Simulation summary

| Compound | System | Theory | Remark | Result |
|---|---|---|---|---|
| SiCl₂I₂_ad → SiClI₂_ad + Cl_ad on δ-Ni₂Si (100) (Ni-terminated, axes b < a < c) | - | optB88-vdW//rev-vdW-DF2 | the same calculation in rev-vdW-DF2 missed its lab check; the saddle is mainly another motion than the bond's breaking | activation barrier from the adsorbed reactant 0.30 eV; energy of the transition state relative to the gas-phase reactant -1.43 eV |
| tetragonal (P42/nmc) HfO₂ co-doped with 6.25 at.% In and 6.25 at.% Ta (cation basis) | cell and ions relaxed to zero stress, single Hf₂₈In₂Ta₂O₆₄ SQS cell | r²SCAN | the same calculation in r2SCAN+rVV10 missed its lab check; the tetragonal cell is distorted, and is tetragonal only on average | mean static permittivity (at fixed strain) 62.0; lowest principal static permittivity (at fixed strain) 18.1; middle principal static permittivity (at fixed strain) 64.2; highest principal static permittivity (at fixed strain) 103.7 |
| B4 ZnO | complex of a substitutional Na impurity at the Zn site and an O-site vacancy, charge -1, atom: Na with 3 O at 2.16 to 2.18 Å, part of the defect | HSE06 ΔSCF on r2SCAN geometries | such values missed their lab check, which had only other elements | core-level Na 1s binding-energy shift (relative to Na on Zn's site at charge -1) 0.45 eV |
| SiFI₃* → SiI₃* + F* step on ruthenium/silicon-terminated CsCl-type RuSi(110) | - | rev-vdW-DF2 | this method missed its lab check; only an estimate, as no saddle converged; further bonds break past the saddle | activation barrier from the adsorbed reactant 0.38 eV; energy of the transition state relative to the gas-phase reactant -0.75 eV |
| gas-phase dissociative ionization e⁻ + SeH(vinyl) → SeH + C2H3⁺ + 2 e⁻ | - | r2SCAN-D4//ωB97X-D3(BJ) | not checked against measurements | thermochemical threshold energy at 0 K 11.72 eV |
| freestanding (110)-oriented cubic fluorite CeO₂ (Fm-3m) film 8 cation layers thick | surface excess of 2 O per 42 Å² on each side, as peroxo species | r2SCAN+rVV10 | not checked against measurements | effective coordination number in cation layer 1 (counted from the surface, mean of both faces) 6.6; effective coordination number in cation layer 2 (counted from the surface, mean of both faces) 8.3; effective coordination number in cation layer 3 (counted from the surface, mean of both faces) 8.0; effective coordination number in cation layer 4 (counted from the surface, mean of both faces) 8.0 |
| clean ruthenium (0001) surface | reaction [C4H10O3P]H* + Hf(NEtMe)4 → [C4H10O3P]Hf(NEtMe)3* + HNEtMe (Hf(NEtMe)4 = tetrakis(ethylmethylamido)hafnium) at a full inhibitor layer of butylphosphonic acid (bound by BuPO3H2 → PC4H10O3* + ½ H2; 5.7 per nm²), less one molecule per cell,, surface cell area 1.57 nm², p = 10 Pa | transition-state theory on rev-vdW-DF2//r2SCAN+rVV10 | not checked against measurements; a chelated product may be lower; a higher saddle may lie on the way; a product has no bond to the surface, and might desorb; from a constrained structure, not a true saddle; the reference layer relaxed to a lower form; with estimated vibrations | log10 of the reverse rate constant in s⁻¹ (250 °C) -16.5 |
| As-substituted 2H-WS₂ (P63/mmc, 2.08% of S replaced, N_As = 7.7×10²⁰ cm⁻³) | periodically doped bulk layered solid, neutral dopants, cell held at the pristine r2SCAN+rVV10 size and shape, no spin-orbit interaction | r2SCAN on r2SCAN+rVV10 geometries | not checked against measurements | energy of the conduction valley at 0.25 of the way from K to H relative to the band edge (undoped host) 0.168 eV; change on doping in the energy of the conduction valley at 0.25 of the way from K to H relative to the band edge 0.019 eV |
| 180° domain wall of (010) orientation in ZrO₂ in its polar orthorhombic Pca2_1 structure | Pbca-type wall configuration (polar layers in register, tetragonal pattern reversed) at a biaxial strain of -3% across the polar axis | r²SCAN | not checked against measurements | change in polarization across the wall (with oxygen crossing the cation plane) 128.5 μC/cm² |
| Si(100)(2×1)-H, one H atop each dimer atom | etch step (*Si)2(*SiH)SiH + H2O2(g) → (*Si)2SiH(OH) + *SiH(OH) (H2O2 breaking the Si-Si dimer bond), 1.18 nm² surface cell | rev-vdW-DF2//r2SCAN+rVV10 | not checked against measurements | adsorption energy before reaction (negative if bound) -0.21 eV; reaction energy (from the separated reactants to the product, at the best site found) -4.98 eV |
| the aqueous oxidation of the Si-Si bond of Si(OH)F2-SiH3 (a cluster model of silicon) by H2O2 | 3 further explicit waters, etchant at 1 mol/L, multistep oxidation | r2SCAN-D4/SMD//B3LYP-D4 | this method missed its lab check | Gibbs energy of the reactant complex relative to the separated reactants (25 °C) 16.0 kJ/mol; Gibbs energy of the intermediate relative to the separated reactants (adduct, 25 °C) 30.3 kJ/mol; Gibbs energy of the second transition state relative to the separated reactants (Si-O forms, Si-Si breaks, O-O breaks and H transfer, 25 °C) 27.4 kJ/mol; Gibbs energy of the product complex relative to the separated reactants (25 °C) -520.8 kJ/mol |
| bond-breaking step that turns adsorbed AlHI into adsorbed AlH plus iodine adatom on Al/Ir-terminated IrAl(110) | - | r2SCAN+rVV10//rev-vdW-DF2 | the same calculation in rev-vdW-DF2 missed its lab check; a bond is so stretched that an adsorbate may be little more than its pieces; the barrier may be far too high, as the path may not begin at the reactant's lowest pose; DFT didn't follow the whole path; the saddle is mainly another motion than the bond's breaking | activation barrier from the adsorbed reactant 0.91 eV |
| TiN(111) with a complete O monolayer at the would-be N positions and 1/3 ML of H bound to O | C atom (bonded to 3 H and N; one of 2 alike) of intact adsorbed HNMe2, adsorption density 1.08 nm⁻² | r2SCAN on r2SCAN+rVV10 geometries | an idealized termination; at best metastable, as a reacted form is lower; the hole is probably overscreened in this small cell | Bader charge of C (with the core hole, counting its charge) -0.86 e; adsorbate's gain of Bader electrons with the core hole (which overstates the charge transfer) 0.59 |
| reaction H2* + Br* → HBr* + H* on Si-terminated C49-TiSi2(021) (axes a < c < b) | - | rev-vdW-DF2 | not checked against measurements | reaction energy (each species adsorbed separately) 0.98 eV |
| metathesis reaction TaBr₅ + AlH₃ → TaHBr₄ + AlH₂Br in the gas phase | - | ωB97M-V//ωB97X-D3(BJ) | not checked against measurements | transition-state enthalpy at 298 K (relative to the separated reactants, singlet path, step 2 of 2) -100.7 kJ/mol |
| nucleophilic cleavage by F⁻ of the Si–N bond in the Si(NHSiH₃)(NH₂)₂-NHSiH₃ cluster model of Si3N4 in aqueous media | 3 extra explicit H2O, [etchant] = 1 M, associative pathway | LC-ωPBE-D3(BJ)/SMD//B3LYP-D4 | this method missed its lab check; in ωB97M-V/SMD it lies below a neighboring minimum, so is no barrier from that side | Gibbs energy of the second transition state relative to the separated reactants (H transfer, 25 °C) 74.1 kJ/mol |
| near-interface V_O, monoclinic HfO₂(001) on amorphous SiO₂ | site bonded to 3 Hf atoms, 5.9 Å on the monoclinic HfO₂ side of interface 2 | HSE06 | one site in one model; this method missed its lab check | transition level above valence band of monoclinic HfO2 (-1/-2) 5.56 eV; transition level below conduction band of monoclinic HfO2 (-1/-2) 0.12 eV; transition level above valence band of amorphous SiO2 (-1/-2) 6.15 eV; transition level below conduction band of amorphous SiO2 (-1/-2) 1.32 eV |
| a-InGaZnO₄ model prepared by cooling at 270 K/ps | O atom (bonded to 1 Ga and 2 Zn at 1.87 to 1.92 Å), quenched, defect-free, sample ID 8 | r2SCAN with semicore states | such values missed their lab check; a learned potential made the glass | quadrupole coupling C_Q of ¹⁷O 3.33 MHz |
| vacant O site near the boundary between non-crystalline Al₂O₃ and non-crystalline InGa₃Zn₂O₈ | 4.2 Å from interface 1 in a-Al₂O₃, coordinated by 4 Al | HSE06 | one site in one model; one charge is only metastable; a lower structure may be missing; this method missed its lab check; includes rebonding | vertical level above valence band of amorphous InGa3Zn2O8 (charge +1 to +2) 1.28 eV; relaxation energy after the vertical transition (charge +1 to +2) 3.12 eV; mass-weighted displacement ΔQ between the charge states (+2/+1) 12.0 amu^½ Å |
| α-Al₂O₃ | complex of a substitutional N impurity at the O site and an O-site vacancy, charge 0, spin 1/2, about C1 symmetry, nucleus: N with 4 Al at 1.83 to 1.88 Å, part of the defect, 4.12 Å from the atom with the most spin | HSE06 | - | principal ¹⁴N hyperfine value (smallest in size) 9.17 MHz; principal ¹⁴N hyperfine value (middle in size) 9.19 MHz; principal ¹⁴N hyperfine value (largest in size) 18.7 MHz; core-polarization part of the isotropic ¹⁴N hyperfine coupling -2.83 MHz |
| amorphous SiOCN with 11% H (modelled as Si40O40N18C10H14) | one Kr atom, at one cell's lowest site, centred 2.87 Å from the nearest atom of the undisturbed glass, closest contact Kr to H 2.88 Å, at rest | r2SCAN+rVV10 | the glass is a bond-switching model | Bader charge of Kr 0.01 e; largest displacement of an atom of the glass 0.02 Å; strain energy of the glass 0.00 eV |
| initially bare β-Si3N4(10-10), after replacing 2 N by 3 O at 1.5 places per nm² | 1.32 nm² cell | HSE06//r2SCAN+rVV10 | a rebuilt layer, which a real surface needn't reach | shift of the vacuum level from the unmodified surface (against the potential deep in the slab) -0.40 eV |
| gaseous SiH2(PH3) | name: dihydrido(phosphine)silicon | B2GP-PLYP-D3(BJ)//ωB97X-D3(BJ) | not checked against measurements | vertical ionization energy 7.96 eV; adiabatic ionization energy 7.27 eV; adiabatic electron affinity 0.04 eV; anion vertical detachment energy 0.77 eV |
| gas-phase reaction MoOCl4 + SiH3OH → Mo(OSiH3)(OH)Cl4 | second reactant: a molecular model of a lone silanol, in its smallest model; surface modeled: silica | PW6B95-D3(BJ)//ωB97X-D3(BJ) | not checked against measurements | reaction enthalpy at 298 K 22.6 kJ/mol |
| otherwise hydrogen-covered silicon (001)-(2×1) surface | reaction SiH4(g) → SiH3* + H* (dissociative adsorption; SiH3 goes to the Ge atom and H to the Si atom) at the two atoms of one dimer (bare Si and bare Ge), 2.36 nm² surface cell | transition-state theory on RPBE//r2SCAN+rVV10 | r2SCAN+rVV10 missed its lab check on barriers | log10 of the rate of crossing the barrier in s⁻¹ (from the gas at 1 Torr, per free site, 400 °C) -0.6; log10 of the rate of crossing the barrier in s⁻¹ (from the gas at 1 Torr, per free site, 600 °C) 0.3; log10 of the rate of crossing the barrier in s⁻¹ (from the gas at 1 Torr, per free site, 800 °C) 0.9; log10 of the rate of crossing the barrier in s⁻¹ (from the gas at 1 Torr, per free site, 1000 °C) 1.3 |
| amorphous TiO2 with 4.1 OH per nm² | MoCl5 adsorbed on a full inhibitor layer of butylphosphonic acid (bound by BuPO3H2 + OH* → PC4H10O3* + H2O; 3.4 per nm²), less one molecule per cell,, 1.46 nm² cell | r2SCAN+rVV10 | not checked against measurements; one patch of a glass that a learned potential made; the reference layer relaxed to a lower form | molecular adsorption energy (negative if bound) -1.22 eV |
| amorphous In-Zn oxide (In:Zn = 1:3) | Zn atom (bonded to 4 O at 1.93 to 2.12 Å), defect-free, quenched sample 2 | LAK on r2SCAN geometries | such values missed their lab check; a learned potential made the glass | quadrupole coupling C_Q of ⁶⁷Zn 26.1 MHz |
| bond scission of adsorbed CH₂C that gives CHC* and H* on molybdenum (111) | - | optB88-vdW//rev-vdW-DF2 | the same calculation in rev-vdW-DF2 missed its lab check | activation barrier from the adsorbed reactant 0.45 eV |
| the reaction CF2* → CF* + F* on W(110) | - | optB88-vdW//rev-vdW-DF2 | not checked against measurements | reaction energy (each species adsorbed separately) -2.48 eV |
| missing O atom with F added, near the boundary of amorphous HfO₂ on amorphous InGa₃Zn₂O₈ | z = 2.0 Å into amorphous HfO₂, with z = 0 at interface 1 | HSE06 | one site in one model; not checked against measurements | binding energy (positive if bound) relative to a free F atom (charge +1 before and after) 6.42 eV |
| gaseous POI | name: iodooxophosphorus | ωB97M-V without VV10//ωB97X-D3(BJ) | not checked against measurements | mean static electronic polarizability 9.59 Å³ |
| gas-phase reaction SiCl3OCH(CH2N(CH3)2)(CH3) → SiCl3OC(CH2)(CH3) + HN(CH3)2 | - | rev-vdW-DF2//PBE0-D3(BJ) | not checked against measurements | reaction enthalpy at 298 K 75.6 kJ/mol |